crystal; system; functional; remark; result
aminated monoclinic HfO2(001), with 3.8 bridging NH2 and 3.8 bridging OH per nm²; reaction Ru(EtCp)2 → Ru(EtCp)* + EtCp* (Ru(EtCp)2 = bis(ethylcyclopentadienyl)ruthenium), 1.06 nm² cell; optB88-vdW//r²SCAN+rVV10; "r2SCAN+rVV10 missed its lab check on barriers; a lower path may exist; crowded by its periodic images; the slab has a lower form"; "activation barrier from the adsorbed state 3.17 eV; transition-state energy relative to the separated reactants 2.04 eV"
bare TiN(100) surface; "reaction Ru(EtCp)(NC4H4) → C11H12NRu* + H* (by C-H scission, on the surface's metal atoms; Ru(EtCp)(NC4H4) = (ethylcyclopentadienyl)(pyrrolyl)ruthenium) at a full inhibitor layer of bis(dimethylamino)dimethylsilane (bound by SiMe2(NMe2)2 → SiC4H12N* + C2H6N*; 1.1 per nm²), A = 1.78 nm² per cell"; r²SCAN+rVV10; an unconfirmed saddle; "Bader charge on the reacting Ti atom in the transition state 1.87 e; Bader charge on the reacting C atom in the transition state 0.14 e; Bader charge on the reacting H atom in the transition state -0.28 e"